Simulation summary

| Formula | Space group | Case | Method | Remark | Result |
|---|---|---|---|---|---|
| (Be, Ti)-codoped w-AlN with Be on 4.17% and Ti on 4.17% of cation sites | - | fully relaxed, single Al$_{44}$Be$_2$Ti$_2$N$_{48}$ SQS, single domain | r²SCAN | the same calculation in r2SCAN+rVV10 missed its lab check | piezoelectric strain coefficient d$_{33}$ 5.4 pm/V; piezoelectric strain coefficient d$_{31}$ -2.1 pm/V; piezoelectric strain coefficient d$_{15}$ -2.0 pm/V; d33,f (clamped film, along c) 4.16 pm/V |
| C | Fd$\bar{3}$m, cubic | substitutional Ti on the C site at the 90° Shockley partial dislocation, Burgers vector 1/6⟨112⟩, line along ⟨110⟩, glide plane (111), core structure: glide set, with the double-period reconstruction, one defect per 10.1 Å of line | HSE06 on r2SCAN geometries | not checked against measurements | most stable charge state at the dislocation core with the Fermi level at mid-gap 0.00 e; most stable charge state in the bulk with the Fermi level at mid-gap 0.00 e; charge transition level ε(0/-2) at the dislocation core, relative to the bulk VBM 3.35 eV; ε(0/-1) − E$_{VBM}$ in the bulk 4.20 eV |
| substitutional indium (In_Al) near the interface in an amorphous Al$_2$O$_3$-on-In$_3$GaZn$_2$O$_8$ stack, both layers amorphous | - | d = 1.1 Å from interface 2 into a-Al$_2$O$_3$, local coordination 4 × O | HSE06 | one site in one model | net spin moment, q = 0 0.00 Bohr magnetons; distance from the In atom to its nearest bonded neighbor, O, in the 0 charge state 2.054 Å; q$_{IAO}$(In), charge state 0 1.26 e |
| aqueous cleavage of the Si-O bond of SiF-O at a corner of the cube Si8O12, whose other corners bear H (a cluster model of SiO2) by HF2⁻ | - | 3 additional explicit H₂O, etchant at 1 mol L⁻¹, associative reaction path | LC-ωPBE-D3(BJ)/SMD//B3LYP-D4 | this method missed its lab check | ΔG‡ at 25 °C (maximum rise in G from the reactants or any prior minimum) 52.5 kJ/mol; log₁₀(k$_{TST}$/s⁻¹) per bond (25 °C, [etchant] = 1 M) 3.6 |
| gas-phase protonolysis of (EtCp)Rh(CO)2 by CH$_3$SH, giving Rh(CH$_3$S)(CO)$_2$ and EtCpH | - | EtCpH: 1-ethylcyclopentadiene | ωB97M-V//ωB97X-D3(BJ) | this method missed its lab check on transition metals' reaction enthalpies | enthalpy of reaction at 298 K 104.9 kJ/mol; ΔG of reaction at 100 °C and 1 bar 101.1 kJ/mol; ΔG of reaction at 200 °C and 1 bar 99.9 kJ/mol; ΔG of reaction at 300 °C and 1 bar 98.7 kJ/mol; ΔG of reaction at 400 °C and 1 bar 97.6 kJ/mol |
| MoF$_2$(ads) → MoF(ads) + F(ads) on Si-terminated Mo$_5$Si$_3$(110) | - | - | harmonic transition-state theory on RPBE//rev-vdW-DF2 | no saddle, as the path falls straight to the products | 200 °C forward rate constant, log10(k/s⁻¹) 12.4; 300 °C forward rate constant, log10(k/s⁻¹) 12.4; 400 °C forward rate constant, log10(k/s⁻¹) 12.5; 300 °C reverse rate constant per site at unit coverages, log10(k/s⁻¹) 6.9 |
| Mo2C | Pbcn | Ge migration by the interstitial mechanism, axes a < c < b | r²SCAN | not checked against measurements | E$_m$ along [001] 1.13 eV; 3D migration barrier 2.13 eV; highest saddle-point energy along the Ge diffusion path relative to bulk Ge 6.02 eV |
| clean C54-TiSi$_2$(001) | - | F atom (bonded to C; one of 2 alike) of intact adsorbed CF3, surface coverage 0.64 nm⁻² | r2SCAN ΔSCF on r2SCAN+rVV10 geometries | its lab check passed, but had no case like this; the thin slab distorts; the surface is metastable, as it has a lower form | F 1s core-level binding energy (CLBE, Fermi-level reference, aligned to one measured peak) 688.04 eV |
| MoCl$_4$* ⟶ MoCl$_3$* + Cl* on a 7.4 nm⁻² Cl-precovered, Si-terminated Mo$_3$Si(110) surface | - | lateral cell area: 1.35 nm² | RPBE//rev-vdW-DF2 | the layer rearranges into a higher form than its reference, and a lower one may exist | E$_{TS}$(covered) − E$_{TS}$(clean), both relative to the gas phase 3.79 eV |
| RhF$_6$ on Si-terminated MnP-type RhSi(011) (cell axes b < a < c) pre-covered with 7.6 I/nm² | - | lateral cell area: 1.58 nm² | r2SCAN+rVV10//rev-vdW-DF2 | the same calculation in rev-vdW-DF2 missed its lab check on clean surfaces; the layer rearranges into a higher form than its reference, and a lower one may exist | adsorption energy ΔE$_{ads}$ (exothermic negative) -4.74 eV |
| HfF* + H* → Hf* + HF* on Si-terminated HfSi(210) (axes b < c < a) | - | - | RPBE//rev-vdW-DF2 | this method puts whole depositions too far uphill | Δ$_r$E for separately adsorbed species 2.38 eV |
| adsorbate-free W (110) facet | - | surface W atom (bonded to 10 W, and to Cl and Ta of the adsorbate; 0.1 Å above the adsorbate-free surface's top heavy atom; one of 2 alike) beside intact adsorbed TaCl5, surface coverage 0.88 nm⁻² | r2SCAN on r2SCAN+rVV10 geometries | partly dissociated, with a bond stretched by over 18%; at best metastable, as a reacted form is lower | initial-state Bader charge of W (no core hole) 0.17 e; QTAIM charge of W in the presence of the core hole, including the hole's charge -0.42 e |